DFT results

HSE06 on r2SCAN geometries predicts that an O atom (bonded to 3 Ga; 3.98 Å from the defect) at an O vacancy (charge 0; the missing O was bonded to 2 Ga and 1 Zn; nearest metals Ga at 1.6 Å, Zn at 1.6 Å, Ga at 1.7 Å, Zn at 3.1 Å and In at 3.3 Å) in amorphous InGaZnO4 (remark: such values missed their lab check; a learned potential made the glass) has an oxygen-17 quadrupolar coupling C_Q of 5.82 MHz.